Simulation summary

compound & symmetry & case & functional & theoretical minimum vertical band gap [eV] \\
\hline
RbBSe$_{3}$ & P2$_{1}$/c, monoclinic & +0.8% isotropic strain within the (100) plane & r2SCAN & 2.006 \\
Ba$_{3}$MgSn$_{4}$O$_{12}$ & Pmm2, orthorhombic & - & HSE06@PBE & 2.776 \\
SrCaO2 & P-6m2 & on the lattice of BaCaO2 & HSE06@PBE & 4.337 \\
tetragonal perovskite lead titanate & - & - & GW (G0W0 from PBE) & 4.367 \\
ordered Sn$_{0.1}$Si$_{0.4}$Ge$_{0.5}$ & I-4m2, tetragonal & - & HSE06 & 0.834 \\
Mg4HfSnO8 & P2/m & - & HSE06 & 5.257 \\
lithium scandium tetrafluoride & R-3m, rhombohedral & under +1.5% shear between [0001] and [1-100] & GW (G0W0 from PBE) & 10.33 \\
ordered Hf$_{0.5}$Zr$_{0.5}$O$_{2}$ & P-4m2, tetragonal & - & PBE0@PBE & 7.062 \\
ordered ZnS$_{0.5}$Se$_{0.5}$ & P3m1, trigonal & -1.5% isotropic strain within the (0001) plane & revPBE+D3 & 1.706 \\
KLiTa$_{2}$O$_{6}$ & R32, rhombohedral & under 8 GPa pressure & r2SCAN & 3.243 \\
Sr2HfGeO6 & Fm-3m & - & PBE & 4.684 \\
Al$_{2}$ZrO$_{5}$ & Cmcm, orthorhombic & +3% isotropic strain within the (001) plane & HSE03 & 6.174 \\